Calculated properties

Mn5Au3 (P4/mmm) / PBEsol (remark: not the ground state) / min. optical phonon freq. at Γ (imag. as negative) 56.00 1/cm
In₃Ga₃Se₄Te₂, atomically thin sheet / LDA / computed E_g^dir 1.143 eV
monoclinic SnMo₃SSe₇ (Pm, no. 6) / r²SCAN-L / density of states within about 0.4 eV of the Fermi energy 0.255 states/eV per atom
trigonal cesium nickel rhodium chloride CsNiRhCl₆ (P3̄1m, no. 162), +3% shear strain between [11-20] and [1-100] / MACE-MPA-0 (machine-learned potential) / elastic strain energy 1.062 meV atom⁻¹ / shear stress σ_s 0.370 GPa
Mn2FeCo (Imm2) / PBEsol / element-resolved orbital moment for the most magnetic element 0.044 μ_B / Voigt–Reuss–Hill shear modulus 104.6 GPa / VRH-averaged elastic modulus E 272.9 GPa / Poisson's ratio ν_H in the Hill approximation 0.305 / speed of sound (longitudinal, polycrystalline) 6.550 km/s / polycrystalline transverse sound velocity 3.471 km/s
cubic KSbF₆ (Fm3̄m, no. 225), +0.5% uniaxial strain along [001] / r²SCAN / elastic strain energy -0.066 meV atom⁻¹ / uniaxial stress (tension positive) 0.235 GPa
Sn2Ge2SeSTe2 (Pm) / WC / computed band-gap energy 0.3 eV
W6TeS3 (Amm2) / r²SCAN+rVV10 / volume 18 Å3/atom
trigonal Co-Au-Cu-In compound CoAu₂CuIn (P3m1, no. 156) / PBEsol+DMFT / computed band-gap energy 0.0 eV
rhombohedral Ru-Ni compound Ru₃Ni₂ (R3̄m, no. 166) / r²SCAN / density of states within about 0.2 eV of the Fermi energy 1.118 states/eV per atom / degree of spin polarisation around E_F -28.78 % / largest single-site spin moment (m_max) 0.716 μ_B
rhombohedral potassium thallium iodide KTlI₂ (R3̄m, no. 166), at 8 GPa / vdW-DF-cx / electron band mass 0.87 m0
PdNiCuSb (Pmmm) / r²SCAN / density of states within about 0.2 eV of the Fermi energy 0.661 states/eV per atom / mean carrier speed at the Fermi energy 4.651 10⁵ m/s
rhombohedral vanadium manganese cobalt germanide V₂Mn₃CoGe₂ (R3m, no. 160), on the lattice of V2Mn3CoSn2 / HSE06 (remark: doubtful) / computed band-gap energy 0.9 eV
trigonal hafnium tantalum vanadium nitride HfTaVN₃ (P3m1, no. 156), on the lattice of HfTaNbN3 / MS2 / computed band-gap energy 0.0 eV
orthorhombic Pt-Ir-Ni-Al compound PtIrNi₂Al₄ (Amm2, no. 38) / MACE-MPA-0 (machine-learned potential) (remark: without LO-TO splitting) / highest Γ-point phonon frequency 366 1/cm
rhombohedral beryllium magnesium telluride BeMg₆Te₇ (R3, no. 146) / HSE06 / volume 32 Å3/atom